Computed values

We ran DFT-r2SCAN on a F-for-O substitution neighboring a P-for-Si substitution in α-quartz silicon dioxide (charge -2, atom: P with 2 O at 1.67 Å and 1 Si at 2.44 Å, part of the defect) and found that its ground-state q$_{Bader}$(P) is 1.15 e.

When the P self-interstitial in zinc-blende indium(III) phosphide (charge +1, atom: P with 2 P at 2.22 Å and 1 In at 2.46 Å, part of the defect) is calculated with DFT-r2SCAN, the ground-state q$_{Bader}$(P) is -0.28 e and the Δq$_{Bader}$(P) relative to the pristine bulk is 0.54 e.